First-principles data

| Compound | Symmetry | Functional | Remark | Excess enthalpy over a mechanical mixture of Fm-3m Y6AlGaN2 and Fm-3m Y6AlGaC2 [meV per atom] |
|---|---|---|---|---|
| Al1 C1 Ga1 N1 Y6 | F-43m, cubic | WC | doubtful: it includes the strain energy of another functional's geometry | -10.34 |